According to optB86b-vdW on r²SCAN geometries, vacancy-assisted Al migration in Ti3SiC2 in #194 (substitutional on the Si site, paired with V_Si) (remark: the same calculation in r2SCAN missed its lab check) has an extrinsic diffusion activation energy (fixed vacancy concentration) of 1.02 eV.